DFT results

Au2SiTe3 [P21/c], no spin / r2SCAN+rVV10 / volume 27.4 Å³/atom
trigonal BiNi2TiO6 [P31c, No. 159] / r2SCAN+U+rVV10 / volume 11.3 Å³/atom
tetragonal Ti5Mn4Ga [P4/mmm, No. 123] / DFT (PBEsol) / volume 13.2 Å³/atom
Cu2Al2O5 [Pna21] / r2SCAN meta-GGA / volume 9.3 Å³/atom
monoclinic Cu3RuO4 [C2/m, No. 12] / r2SCANh / volume 11.8 Å³/atom
monoclinic La2Ge2VN5 [C2, No. 5] / r2SCAN meta-GGA / volume 16.4 Å³/atom
Ta3V [Pmm2] / r2SCAN meta-GGA / volume 17.2 Å³/atom
triclinic Sn2BiF [P1, No. 1] / r2SCAN+rVV10 / volume 28.1 Å³/atom